Computed values

Within r2SCAN meta-GGA, cubic Yb (space group Fm-3m, no. 225) is found to have a computed E_g of 0.00 eV. As measured, it has a band gap of 0 eV (a metal, no gap).